Computed values

Within optB88-vdW//r2SCAN+rVV10, the reaction Si-H* + RuCp2 → Si-Ru(C5H5)* + CpH (with further changes of bonds; RuCp2 = bis(cyclopentadienyl)ruthenium) on Si0.5Ge0.5(100)(2×1) at 1 ML H coverage (one H on each dimer atom) (surface cell area 1.22 nm²) (remark: r2SCAN+rVV10 missed its lab check on barriers; one random arrangement of the alloy) is found to have an activation barrier (from the adsorbed state) of 1.67 eV and a transition-state energy (relative to the separated reactants) of 0.98 eV.
Within transition-state theory on r2SCAN+rVV10, the reaction Hf(NMe2)4 → Hf(NMe2)3* + NMe2* (Hf(NMe2)4 = tetrakis(dimethylamido)hafnium) at a full inhibitor layer of butanethiol (bound by BuSH → C4H9S* + ½ H2; 5.9 per nm²), less one molecule per cell, on bare copper(100) (cell footprint 1.01 nm², gas pressure set to 10 Pa) (remark: not checked against measurements; a surface atom is drawn up, over an unknown barrier; from a constrained structure, not a true saddle; its electronic state is in doubt; the reference layer relaxed to a lower form; with estimated vibrations) is found to have a log10 of the prefactor of the reaction from the adsorbed state in s⁻¹ (250 °C) of 9.9 and a log10 of the rate constant of the reaction from the adsorbed state in s⁻¹ (250 °C) of -33.4.